Crystal; Symmetry; Theory; Remark; Isotropic average of the lattice thermal conductivity tensor at 300 K [W m-1 K-1]; Average κ_L at 300 K (isotopically pure) [W m-1 K-1]
Cd₃MgTe₄; P4̄3m, cubic; DFT (r2SCAN); -; 5.145; 5.224
AsCs₂Li₄Sb; Pmm2, orthorhombic; PET-MAD-S 1.6 (machine-learned potential); doubtful; 0.893; 0.905